Simulation summary

anatase TiO2 with 2 P for Ti and 2 N for O in 8 formula units, lowest arrangement found, stress-free, space group P21, the ideal anatase cell's axes a ≤ b by r2SCAN+rVV10 (remark: this method missed its lab check) => frequency of the soft mode polarized along a 426 1/cm, frequency of the soft mode polarized along b 426 1/cm, frequency of the soft mode polarized along c 427 1/cm, Δε_soft/ε_ion along a 0.11, relative contribution of the soft mode to the lattice dielectric constant along b 0.11, proportion of the ionic dielectric response along c arising from the soft phonon 0.21
layered perovskite Sr3Ti2O7 (Ruddlesden-Popper) with 1 K in place of Sr and 1 Ta in place of Ti for every 2 formula units, lowest arrangement found, stress-free, space group C2, the ideal Ruddlesden-Popper cell's axes a ≤ b by DFT-LDA (remark: the same calculation in r2SCAN+rVV10 missed its lab check; the cell is polar, so this may be a frozen ferroelectric's response; its symmetry isn't settled) => frequency of the soft mode polarized along a 107 1/cm, frequency of the soft mode polarized along b 92 1/cm, frequency of the soft mode polarized along c 315 1/cm, Δε_soft/ε_ion along a 0.17, relative contribution of the soft mode to the lattice dielectric constant along b 0.15, proportion of the ionic dielectric response along c arising from the soft phonon 0.18
TiO2 with a rutile-type crystal structure, 25% of the full epitaxial strain for a RhO2 substrate applied to a (001) film, P42/mnm symmetry, ideal rutile axes ordered a ≤ b by r2SCAN+rVV10 (remark: this method missed its lab check; r2SCAN+rVV10 missed a lab check of how strain shifts anatase's soft mode; undoped rutile TiO2 comes out much too soft) => frequency of the soft mode polarized along a 125 1/cm, frequency of the soft mode polarized along b 125 1/cm, frequency of the soft mode polarized along c 118 1/cm, Δε_soft/ε_ion along a 0.98, relative contribution of the soft mode to the lattice dielectric constant along b 0.98, proportion of the ionic dielectric response along c arising from the soft phonon 1
perovskite SrZrO3, (001) film at +1% biaxial strain, space group Pnma, pseudocubic axes a ≤ b by GGA-PBEsol (remark: the same calculation in r2SCAN+rVV10 missed its lab check; r2SCAN+rVV10 missed a lab check of how strain shifts anatase's soft mode) => frequency of the soft mode polarized along a 131 1/cm, frequency of the soft mode polarized along b 131 1/cm, frequency of the soft mode polarized along c 109 1/cm, Δε_soft/ε_ion along a 0.23, relative contribution of the soft mode to the lattice dielectric constant along b 0.23, proportion of the ionic dielectric response along c arising from the soft phonon 0.26
(110)-stacked superlattice of SrO and BaO, both in the sodium chloride structure, repeated bilayers of 1 and 1 cation planes, free of stress, P4mm symmetry, pseudocubic axes chosen so that a ≤ b by DFT-LDA (remark: the same calculation in r2SCAN+rVV10 missed its lab check; functionals disagree on how polar it is; the cell is polar, so this may be a frozen ferroelectric's response) => frequency of the soft mode polarized along a 94 1/cm, frequency of the soft mode polarized along b 94 1/cm, frequency of the soft mode polarized along c 188 1/cm, Δε_soft/ε_ion along a 0.22, relative contribution of the soft mode to the lattice dielectric constant along b 0.22, proportion of the ionic dielectric response along c arising from the soft phonon 0.82
TiO2 with a rutile-type crystal structure, 25% of the full epitaxial strain for a RuO2 substrate applied to a (001) film, P42/mnm symmetry, ideal rutile axes ordered a ≤ b by DFT-LDA (remark: the same calculation in r2SCAN+rVV10 missed its lab check; r2SCAN+rVV10 missed a lab check of how strain shifts anatase's soft mode; undoped rutile TiO2 comes out much too soft) => frequency of the soft mode polarized along a 140 1/cm, frequency of the soft mode polarized along b 140 1/cm, frequency of the soft mode polarized along c 136 1/cm, Δε_soft/ε_ion along a 0.96, relative contribution of the soft mode to the lattice dielectric constant along b 0.96, proportion of the ionic dielectric response along c arising from the soft phonon 1
rutile-structured TiO2 with 1 lead substituted for titanium and 1 missing oxygen atom per 16 formula units, lowest-energy configuration in the search, zero-stress geometry, symmetry Cm, a ≤ b along the parent rutile axes by DFT-LDA (remark: the same calculation in r2SCAN+rVV10 missed its lab check; the rutile cell is partly reconstructed; the rutile cell can't hold a distortion that may lower it; the cell is polar, so this may be a frozen ferroelectric's response; undoped rutile TiO2 comes out much too soft) => frequency of the soft mode polarized along a 165 1/cm, frequency of the soft mode polarized along b 165 1/cm, frequency of the soft mode polarized along c 62 1/cm, Δε_soft/ε_ion along a 0.31, relative contribution of the soft mode to the lattice dielectric constant along b 0.31, proportion of the ionic dielectric response along c arising from the soft phonon 0.46
rutile TiO2 with 1 Al for Ti and 1 Sb for Ti in 16 formula units, lowest arrangement found, stress-free, space group Fmm2, the ideal rutile cell's axes a ≤ b by GGA-PBEsol (remark: the same calculation in r2SCAN+rVV10 missed its lab check; the cell is polar, so this may be a frozen ferroelectric's response; undoped rutile TiO2 comes out much too soft) => frequency of the soft mode polarized along a 47 1/cm, frequency of the soft mode polarized along b 47 1/cm, frequency of the soft mode polarized along c 52 1/cm, Δε_soft/ε_ion along a 0.39, relative contribution of the soft mode to the lattice dielectric constant along b 0.39, proportion of the ionic dielectric response along c arising from the soft phonon 0.60